DFT results

Compound	Space group	Method	Volume per atom [A^3/atom]
RbMnNpS4	P21/m	r2SCAN+rVV10	24.7